Task: estimate the GGA-PBEsol result for the (101) surface of tetragonal TlInSe2 (I4/mcm) (7.8 Å film).
Answer: ionisation energy 4.93 eV